VTaGe4 in C2/m by HSE06 (remark: without LO-TO splitting) → highest-frequency Γ mode without LO–TO splitting 263 cm^-1
SnSe3 in P4/mmm by PET-OMat-S (machine-learned potential) (remark: without LO-TO splitting) → highest-frequency Γ mode without LO–TO splitting 143 cm^-1